First-principles data

1. a-InGaO (In:Ga = 1:1), O atom (neighbours Ga at 1.86 Å (which has 4 O), In at 2.12 Å (5 O), In at 2.14 Å (5 O); 2.19 Å from the defect) at an O vacancy (charge +2; the missing O was bonded to 1 In and 2 Ga; nearest metals Ga at 1.8 Å, Ga at 2.3 Å, In at 2.5 Å, In at 3.1 Å and In at 3.4 Å), broadened by 1 eV, energy scale aligned to the experimental peak of ZnO: r²SCAN with a full core hole (remark: not checked against measurements; a learned potential made the glass) maximum cross-section σ$_{max}$ of the 1st of 2 O K-edge absorption peaks 1.05 Mb, O K-edge XAS intensity at the top of peak 2 of 2 (as a cross section) 0.42 Mb
2. the gas-phase dissociative ionization e⁻ + BCl2(iPr-amd) → BCl(iPr-amd)⁺ + Cl + 2 e⁻, iPr-amd: N,N'-diisopropylacetamidinato: PBE0-D3(BJ)//ωB97X-D3(BJ) (remark: not checked against measurements) thermochemical onset at 0 K 9.68 eV
3. a-In–Ga–Zn–O with cation ratio In:Ga:Zn = 3:1:1, O atom (bonded to 1 In, 1 Ga and 1 Zn at 1.82 to 2.16 Å), quenched structure 5, no defects: r²SCAN (remark: such values missed their lab check; a learned potential made the glass; the sign means little, as η is near 1) ¹⁷O quadrupole coupling constant (C_Q) 5.41 MHz, asymmetry parameter η of the electric field gradient tensor 0.99
4. Zr (space group P63/mmc), B migration by the interstitial mechanism: r²SCAN (remark: this method missed its lab check on diffusivities) 3D migration energy barrier E$_{m}$ without zero-point correction 1.65 eV, ZPE-corrected migration barrier for 3D diffusion 1.62 eV
5. post-reaction complex of the abstraction CrO$_{2}$Cl$_{2}$ + SiCl$_{3}$ → CrO$_{2}$Cl + SiCl$_{4}$ in the gas phase, multiplicity: doublet: ωB97X-D3(BJ) S − ΣS(free reactants) at 298 K, 1 bar -155.2 J/(mol K), net Hirshfeld charge on the first reactant moiety -0.28 e, net spin population on the first reactant fragment 0.99
6. GaF3(01-12) at its fivefold site, reaction Ga* + 3 F* + NMe3(g) → Ga vacancy + GaF3(NMe3)(g) at a top Ga atom (originally bonded to 5 F), 2.01 nm² cell: HSE06-D3(BJ)//r²SCAN+rVV10 (remark: not checked against measurements) ΔE$_{rxn}$ per atom removed (overall reaction) 2.35 eV
7. pre-reaction complex of the gas-phase silylation IrCl3 + SiH2Cl2 → Ir(SiHCl2)Cl2 + HCl, spin multiplicity 3: ωB97M-V//ωB97X-D3(BJ) (remark: not checked against measurements; strong spin-orbit coupling is left out) H$_{rel}$ (298 K, separated reactants as zero) -94.3 kJ mol⁻¹
8. polar-oriented GaN with SiO$_{2}$ overlayers, Ga atom (bonded to 4 N at 1.89 to 1.92 Å; 1.9 Å from the defect's centre; 1.5 Å into the GaN from the interface at the N face (000-1) of GaN) at an N dangling bond (backed by three Ga) (charge 0; spin moment 1 μB; 1.1 Å into the GaN from the interface at the N face (000-1) of GaN) in a stack: HSE06 ΔSCF (remark: atoms' shifts narrowly missed their lab check; one small model of the interface; the mean of any spin-split line) Ga 2p XPS chemical shift relative to the average binding energy inside defect-free GaN -0.11 eV